Calculated properties

r2SCAN+rVV10 gives V_O near the a-La2O3/a-SiO2 interface (1.2 Å into the amorphous SiO2 from interface 1, total charge 0, reaction: Si-Si + a free H atom → Si• + H-Si, or a bridge of H) (remark: one path at one site in one model; may include a change elsewhere in the stack; the start is hardly a minimum; not checked against measurements) a forward activation energy of 0.01 eV and an energy difference between final and initial states, E_f − Ei of -1.24 eV.
RPBE predicts that a Ge dangling bond (backed by two Si and one Ge) near the interface of SiO2 on relaxed Si0.25Ge0.75(001) (0.9 Å into the Si0.25Ge0.75 from interface 1, total charge 0, reaction: Ge-H → bare Ge + H on a nearby anion) (remark: one path at one site in one model; the same calculation in HSE06 missed its lab check) has a forward activation energy of 1.84 eV, a reverse energy barrier of 0.15 eV and an energy difference between final and initial states, E_f − Ei of 1.68 eV.
r2SCAN meta-GGA gives a regular Si-O bond near the SiO2/4H-SiC(11-20) interface (0.2 Å into the 4H-SiC from interface 1, total charge 0, reaction: Si-O + H2 → Si-H + H-O) (remark: one path at one site in one model; not checked against measurements) a forward activation energy of 3.24 eV, a reverse energy barrier of 1.45 eV and an energy difference between final and initial states, E_f − Ei of 1.80 eV.
HISS predicts that an O monovacancy close to the am-SiO2/beta-Ga2O3(-201) heterointerface (0.4 Å into the amorphous SiO2 from interface 1, total charge 0, reaction: the O vacancy + H2 → 2 H on its cations) (remark: one path at one site in one model; not checked against measurements) has a forward activation energy of 0.34 eV, a reverse energy barrier of 3.33 eV and an energy difference between final and initial states, E_f − Ei of -3.00 eV.
r2SCAN meta-GGA gives an O dangling bond (backed by one Si) near the interface of SiO2 on Si(001) (model 3) (5.3 Å into the amorphous SiO2 from interface 1, total charge 0, reaction: O-H → bare O + H on a nearby anion) (remark: one path at one site in one model; not checked against measurements) a forward activation energy of 2.89 eV, a reverse energy barrier of 0.45 eV and an energy difference between final and initial states, E_f − Ei of 2.44 eV.
HSE06 hybrid DFT predicts that a three-Ga-backed N dangling-bond trap near the Al2SiO5-on-GaN(0001) interface (1.0 Å into the GaN from interface 2, the N face, (000-1), of GaN against Al2SiO5, total charge 0, reaction: N-H + H′2 → N-H′ + HH′) (remark: one path at one site in one model; not checked against measurements) has a forward activation energy of 2.18 eV, a reverse energy barrier of 2.18 eV and an energy difference between final and initial states, E_f − Ei of 0.00 eV.
HSE06 hybrid DFT predicts that an O vacancy near the interface of HfO2/SiO2 on Si0.75Ge0.25(001) strained to Si (0.3 Å into the Si0.75Ge0.25 from interface 1, the upper (001) face of Si0.75Ge0.25 against SiO2, total charge 0, reaction: Si-Si + H2 → Si-H + H-Si) (remark: one path at one site in one model; not checked against measurements) has a forward activation energy of 2.41 eV, a reverse energy barrier of 1.66 eV and an energy difference between final and initial states, E_f − Ei of 0.75 eV.
r2SCAN meta-GGA predicts that a Si dangling bond (backed by two Si and one Ge, a centre of the Pb family) near the interface of SiO2 on pseudomorphic Si0.5Ge0.5(001) with the in-plane lattice constant of Si (0.9 Å into the Si0.5Ge0.5 from interface 1, total charge 0, reaction: Si-H + H2O → Si-OH + H2) (remark: one path at one site in one model; the reactants have a lower arrangement; not checked against measurements) has a forward activation energy of 1.38 eV and an energy difference between final and initial states, E_f − Ei of -0.47 eV.
HSE06 hybrid DFT gives V_O near the SiO2/Al0.25Ga0.75N interface on the polar faces of Al0.25Ga0.75N (3.0 Å into the amorphous SiO2 from interface 1, the metal face, (0001), of Al0.25Ga0.75N against SiO2, total charge 0, reaction: Si-Si + H2 → Si-H + H-Si) (remark: one path at one site in one model; an end point may not be fully relaxed; not checked against measurements) a forward activation energy of 0.61 eV, a reverse energy barrier of 1.93 eV and an energy difference between final and initial states, E_f − Ei of -1.32 eV.
r2SCAN+rVV10 predicts that an O vacancy near the interface of amorphous SiO2 on monolayer MoS2 (4.5 Å into the amorphous SiO2 from interface 1, total charge 0, reaction: Si-Si + a free H atom → Si• + H-Si, or a bridge of H) (remark: one path at one site in one model; may include a change elsewhere in the stack; the start was held apart, and is no minimum; a doubtful saddle; no saddle lies above both ends; not checked against measurements) has a forward activation energy of 0.00 eV.
RPBE predicts that an In dangling-bond defect (two In–As back bonds, one In–O) in the interfacial region of Al2O3 on In-terminated InAs(001) (0.7 Å into the InAs from interface 2, the lower cation-terminated (001) face of InAs against Al2O3, total charge 0, reaction: In• + NH3 → In-NH2 + H) (remark: one path at one site in one model; the released atom ends up bonded, not free; more than one step, with one saddle converged; a carrier stays in the bands, so the reacting atoms have another charge; not checked against measurements) has a forward activation energy of 2.27 eV and a reverse energy barrier of 0.96 eV.
r2SCAN meta-GGA gives an O vacancy near the interface of monoclinic-phase HfO2(001) on an amorphous SiO2 layer (0.5 Å into the monoclinic HfO2 from interface 2, total charge +2, reaction: H in the O vacancy + H on a nearby anion → the vacancy + H2) (remark: one path at one site in one model; an end point may not be fully relaxed; more than one step, with one saddle converged; the path dips below its start; not checked against measurements) a forward activation energy of 0.36 eV.
LC-ωPBE gives a Ge dangling bond back-bonded to three Ge atoms near the GeO2/Ge(001) interface (1.5 Å into the Ge from interface 2, total charge 0, reaction: Ge• + NH3 → Ge-NH2 + H) (remark: one path at one site in one model; the bonds that change differ from those named; the released atom ends up bonded, not free; not checked against measurements) a forward activation energy of 0.88 eV.
HISS gives Ge dangling bond back-bonded to two Ge and one O near the Al2O3/Ge(001) interface (0.3 Å into the Ge from interface 2, the lower (001) face of Ge against Al2O3, total charge 0, reaction: Ge-H + H′2 → Ge-H′ + HH′) (remark: one path at one site in one model; more than one step, with one saddle converged; not checked against measurements) a forward activation energy of 2.06 eV and a reverse energy barrier of 2.06 eV.
LC-ωPBE gives a Si dangling bond back-bonded to three Si atoms near the HfSiO4/Si(001) interface (0.5 Å into the Si from interface 2, the lower (001) face of Si against HfSiO4, total charge 0, reaction: Si• + HCl → Si-Cl + H) (remark: one path at one site in one model; a route with other bond changes is lower; the released atom ends up bonded, not free; not checked against measurements) a forward activation energy of 1.05 eV and a reverse energy barrier of 2.59 eV.
HSE06+D3(BJ) predicts that an Al2=O• dangling bond near the a-Al2O3/1L MoS2 interface (2.1 Å into the amorphous Al2O3 from interface 2, total charge 0, reaction: O-H → bare O + H on a nearby anion) (remark: one path at one site in one model; not checked against measurements) has a forward activation energy of 1.44 eV, a reverse energy barrier of 0.43 eV and an energy difference between final and initial states, E_f − Ei of 1.01 eV.